At the PBEsol on HSE06 geometries level, W on Hf's site next to Zr on Hf's site in monoclinic HfO2 (P21/c) (charge 0, spin 1, about C1 symmetry, nucleus: Hf with 7 O at 2.04 to 2.24 Å, 3.4 Å from the atom with the most spin) (remark: hardly checked against measurements for such a metal; the isotropic part lacks core polarization) shows a Hf-177 isotropic HFCC of 7.38 MHz and a ¹⁷⁷Hf anisotropic hyperfine parameter b (A∥ = a + 2b) of 0.21 MHz.